First-principles data

[RPBE] ruthenium monosilicide (space group Pm3̄m), in biaxial tension in (100), equal strains in the plane, free along its normal: average biaxial true stress at 0.8% equibiaxial strain = 4.18 GPa, average biaxial true stress at 2% equibiaxial strain = 9.97 GPa, average biaxial true stress at 4% equibiaxial strain = 18.3 GPa, average biaxial true stress at 6% equibiaxial strain = 25.1 GPa
[RPBE] lithium tantalate (space group R3c), LiNbO3-type structure, in biaxial tension in (0001), equal strains in the plane, free along its normal: average biaxial true stress at 0.8% equibiaxial strain = 1.61 GPa, average biaxial true stress at 2% equibiaxial strain = 3.77 GPa, average biaxial true stress at 4% equibiaxial strain = 6.55 GPa, average biaxial true stress at 6% equibiaxial strain = 7.99 GPa